First-principles data

LAK on r²SCAN geometries predicts that an O atom (bonded to 3 In and 1 Ga; 2.53 Å from the defect) at an O vacancy holding one H (charge -1; as H on metal; the missing O was bonded to 2 Ga and 1 Zn; nearest metals Zn at 1.4 Å, Ga at 1.4 Å, Ga at 2.0 Å, Zn at 3.4 Å and Zn at 3.7 Å) in InGaZnO4 (amorphous, quench rate = 3 K/ps) (remark: such values missed their lab check; a learned potential made the glass; it may ionize in a larger cell; metals trap two of the electrons, and in HSE06 such forms are almost never as stable as charge +1) has a C_Q(¹⁷O) of -1.54 MHz.